First-principles data

Q: What does r2SCAN meta-GGA give for Hf2Pd3Au4 (C2/m, monoclinic)?
A: The cell parameter a is 9.340 angstrom, the b-axis length is 3.997 angstrom, the lattice parameter c is 8.734 angstrom, the density ρ is 15.97 g/cc, the avg. NN distance r_NN is 2.801 angstrom and the angle between the a and c axes of the conventional cell is 110.9 degrees.

Q: What does r2SCAN+D3(BJ) give for C5H12N2S (P21/c) (at 1 GPa) (remark: doubtful: two programs disagree under rVV10)?
A: The cell parameter a is 8.738 angstrom and the relative volume variation is -7.305 %.